Simulation summary

HSE06-D3(BJ)//r2SCAN+rVV10 gives the reaction Al(C2H5)* + F* + C2H6(g) → Al(C2H5)2* + HF(g) at a top Al atom (originally bonded to 3 F and 3 O) on fluorinated (0001)-oriented alpha-phase Al2O3, fluorine areal density 10.2×10¹⁴ cm⁻² (rebuilt surface structure, A_cell = 1.37 nm²) (remark: not checked against measurements; a state may be metastable; the starting site has a lower form; the surface has many rebuilt forms, and lower ones may exist) a reaction energy of the ligand's uptake of 2.87 eV.
r2SCAN+rVV10 predicts that the reaction Hf(CH3COO)* + CH3COOH(g) → Hf(CH3COO)2* + H* (on O) at a top Hf atom (originally bonded to 5 O) on a-HfO2 surface, no adsorbates (1.19 nm² surface cell) (remark: not checked against measurements; a state may be metastable; one patch of a glass that a learned potential made) has a reaction energy of the ligand's uptake of -1.95 eV.